Calculated properties

According to transition-state theory on HSE06-D3(BJ)//r2SCAN+rVV10 with a ωB97M-V cluster correction, the reaction SiCl3* + H* → SiCl2* + HCl(g) (elimination from an adsorbed fragment; the group's Cl leaves with the other site's H, and its Si atom bonds to that site) at neighbouring atoms of two dimers in one row (Ge-SiCl3 and Ge-H) on otherwise H-covered Si(001)-2×1 (2.36 nm² cell) (remark: not checked against measurements) has a base-10 logarithm of the barrier-crossing rate constant in s⁻¹ at 400 °C of -10.3, a base-10 logarithm of the barrier-crossing rate constant in s⁻¹ at 600 °C of -4.7, a base-10 logarithm of the barrier-crossing rate constant in s⁻¹ at 800 °C of -1.2 and a base-10 logarithm of the barrier-crossing rate constant in s⁻¹ at 1000 °C of 1.2.
According to transition-state theory on r2SCAN+rVV10, the reaction Si2H6(g) → Si2H5* + H* (dissociative adsorption) at two bonded surface atoms (bare Si and bare Si) on hydrogen-passivated silicon (110) surface outside the reaction site (1.25 nm² cell) (remark: this method missed its lab check on barriers) has a log10 of the rate constant in s⁻¹ from the adsorbed state at 800 °C of 10.8 and a log10 of the rate constant in s⁻¹ from the adsorbed state at 1000 °C of 11.1.
According to transition-state theory on ωB97M-V//r2SCAN+rVV10, the reaction O-Mg(C5H5)* + NH3 → O-Mg(NH2)* + CpH (co-reactant's ligand exchange; following O-H* + MgCp2 → O-Mg(C5H5)* + CpH; the grafted Mg is bonded to one O and one OH of the surface) on SiO2(101) surface (α-cristobalite) bearing 4.9 OH/nm² as single silanols (1.63 nm² cell) (remark: r2SCAN+rVV10 missed its lab check on barriers) has a log10 of the rate constant in s⁻¹ from the adsorbed state at 400 °C of 1.5.